* Ti3Se3SBr4 (Pm, monoclinic): r2SCAN+rVV10 crystal density 4.49 g/cm^3, energy of cohesion 4.22 eV atom⁻¹
* TaMoO4 (P-1, triclinic): r2SCANh maximum local magnetic moment 1.35 Bohr magnetons, spontaneous magnetization 0.00 T
* La4N2S3 (C2/m): PBE crystal density 4.94 g/cm^3, formation energy ΔE_cp relative to the most competing phases -50 meV/atom, energy of cohesion 6.00 eV atom⁻¹
* Tl7Fe2O2Cl8 (Immm): r2SCAN formation energy from the elements -1.22 eV atom⁻¹
* Ba2EuMg3Ag3 (Amm2, orthorhombic): PBE average volume per atom 29.9 A^3/atom
* YMnCo4 (Cmmm): r2SCAN formation energy from the elements -0.11 eV atom⁻¹
* defect chalcopyrite CdAl2Te4 (I-4, tetragonal): an optimally tuned hybrid (PBE-based) tuned fraction of short-range exact exchange 34.5 %, spatial spread of the Wannier orbital on which the hybrid functional is tuned 3.46 Å²
* RbAg2BS3 (Pmmn, orthorhombic): HSE06 computed band-gap energy 2.08 eV